DFT results

Task: estimate the r2SCAN+D3(BJ) result for Ti3NbSe8 (space group P-6m2).
Answer: density of states N(E) averaged over approximately EF ± 0.4 eV 0.576 states/eV per atom

Q: What does TM give for ScTi5Fe4Cu2 (space group I4/mmm) (remark: doubtful: the average over energy may be far from the value at the Fermi level itself, and can even change the other way)?
A: The density of states N(E) averaged over approximately EF ± 0.4 eV is 0.713 states/eV per atom.

Q: What does rVV10 give for Co3CuSe4S4 (space group C2/m)?
A: The density of states N(E) averaged over approximately EF ± 0.4 eV is 0.646 states/eV per atom.

Task: estimate the r2SCAN result for C26H12Br4GaS14 (space group P2_1/m) ((001) biaxial strain, ε = -1.6%).
Answer: density of states N(E) averaged over approximately EF ± 0.4 eV 0.050 states/eV per atom

Q: What does r2SCAN+SOC give for Ca2Nb2SnGe (space group Cmcm) (+1% [010] uniaxial strain, lateral dimensions fixed)?
A: The density of states N(E) averaged over approximately EF ± 0.4 eV is 0.610 states/eV per atom.

Q: What does r2SCAN+SOC give for Cu3IrIn8 (space group Pm-3m) (pressure: 3 GPa) (remark: doubtful)?
A: The density of states N(E) averaged over approximately EF ± 0.4 eV is 0.397 states/eV per atom.

Task: estimate the r2SCAN result for Hf2ZrGeS8 (space group Cmmm).
Answer: density of states N(E) averaged over approximately EF ± 0.4 eV 0.192 states/eV per atom

Q: What does r2SCAN give for FeAu3C6N6 (space group P-31m)?
A: The density of states N(E) averaged over approximately EF ± 0.4 eV is 0.394 states/eV per atom, the spin polarisation of the electronic states near the Fermi level is -37.39 % and the largest local spin magnetic moment μ_spin is 0.339 μB.